Computed values

| crystal | space group | theory | remark | magnetic moment [μB per atom] |
|---|---|---|---|---|
| CdCl2-type MnCl₂ | - | HSE06 hybrid DFT | in its own antiferromagnetic order | 0.0 |
| C15 ZrCr₂ | Fd3̄m | revPBE | - | 0.0 |
| RbFeMo₂O₈ | P3̄m1 | r2SCAN+D3 | D3 may have made this false; in its own antiferromagnetic order | 0.0 |
| cubanite (CuFe2S3) | Pnma | HSE06 hybrid DFT | in its own antiferromagnetic order | 0.0 |